First-principles data

When SnZrS3Se (P3m1, No. 156) is calculated with rVV10 (remark: without LO-TO splitting), the highest optical phonon frequency at Γ is 316 cm-1.

We ran DFT-PBEsol on InAl2Y3N6 (C2/m, No. 12) (at the lattice parameters of Y3Sc2InN6) (remark: without LO-TO splitting) and found that its highest optical phonon frequency at Γ is 637 cm-1.

When NbSn3S8 (P-3m1) (at 1 GPa) is calculated with DFT (LDA) (remark: without LO-TO splitting), the highest optical phonon frequency at Γ is 343 cm-1.

When Ru5Ta (Cmmm, No. 65) is calculated with DFT-PBEsol (remark: without LO-TO splitting), the highest optical phonon frequency at Γ is 240 cm-1.